Calculated properties

ordered MgTe₀.₂₅Se₀.₅S₀.₂₅ [Pmn2₁, orthorhombic] was studied in r2SCANh, where its theoretical bandgap equals 3.9 eV.
Within DD-r2SCANH with spin-orbit coupling, CdIn3AsTe4 [P1] is found to have a theoretical bandgap of 1.3 eV.
Within DD-RSH-CAM with spin-orbit coupling, Zr₂K₂O₅ [Pnna, orthorhombic] is found to have a theoretical bandgap of 7.4 eV.
ZrCa₄N₄ [P1̄, triclinic] was studied in an optimally tuned hybrid with spin-orbit coupling, where its theoretical bandgap equals 2.3 eV.
strontium zinc niobate [P3̄m1, trigonal] was studied in r2SCAN, where its theoretical bandgap equals 3.3 eV.
Within HSE06, cesium telluride [Pnma, orthorhombic] is found to have a theoretical bandgap of 2.7 eV. In experiments on Cs2Te (Pnma), the band gap is 3.2 eV (p-type).
Within r2SCAN, BaBePO₄F [Cc, monoclinic] is found to have a theoretical bandgap of 7.1 eV.
Within GW (G0W0 from r2SCAN), Be₂PN₃ [Cmc2₁, orthorhombic] is found to have a theoretical bandgap of 7.2 eV.
Zn5TeSe4 [I-4m2] was studied in r2SCAN, where its theoretical bandgap equals 1.6 eV.
Within r2SCAN, Rh₂BeO₄ [Pnma, orthorhombic] is found to have a theoretical bandgap of 1.3 eV.
CeTeO5 [C2/c] was studied in HSE06, where its theoretical bandgap equals 3.1 eV.
Within r2SCAN, GaZn₂CuTe₄ [I4̄2m, tetragonal] is found to have a theoretical bandgap of 1.1 eV.